r²SCAN+rVV10 run on Bi4Tl3Na9 (#221) (remark: without spin-orbit coupling) finished: theoretical band gap = 0.3 eV
r²SCAN+rVV10 run on GaIn2N3(100) (#36) finished: surface energy = 1.8 J/m²
DFT (r2SCAN) run on BeAs2O6 (#136) finished: net moment = 0.0 μB per atom
hybrid DFT (HSE06) run on Ti2Sn3O10 (Cmm2) finished: theoretical least direct gap = 3.65 eV, theoretical band gap with spin-orbit coupling = 3.65 eV, density = 5.98 g/cm³, energy above competing phases = 39 meV/atom
hybrid DFT (HSE06) run on Be2GeB2O7 (Imm2) finished: theoretical band gap = 4.5 eV
DFT (r2SCAN) run on Zr4CN(101) (#109) finished: surface energy = 2.0 J/m²
r²SCAN+U run on Ti2GaCu2LiO8 (#44) finished: bulk modulus = 146 GPa
DFT (PBEsol) run on HgAgPd2 (#139) finished: bulk modulus = 153 GPa
DFT (r2SCAN) run on WMgHoLiN4 (#82) (remark: 4f moments left out) finished: net moment = 0.0 μB per atom
BSE on r²SCAN run on (NO)(PF6) (Pa-3) finished: linear dichroism of the O K edge = 0.00 Mb, depth of the O K edge's first peak under the conduction band by the Bethe-Salpeter equation = 8.5 eV
r²SCAN+rVV10 run on InNbRu2 (#225) finished: volume = 16 Å³ per atom
Boltzmann equation in the hybrid HSE06 run on calcium metaborate (#15), temperature: 300 finished: mean lattice thermal conductivity at 300 K by the Boltzmann equation in HSE06 = 4.96 W/(m K), lattice thermal conductivity in HSE06 at 300 K in the worst direction = 2.38 W/(m K), ratio of the lattice thermal conductivity in HSE06 at 300 K in the best direction to that in the worst = 3.7, mean width of the phonons, as a share of their frequency, in HSE06 at 300 K = 4.1 %, share of the lattice thermal conductivity that is tunnelling between modes at 300 K by the Boltzmann equation in HSE06 = 8.35 %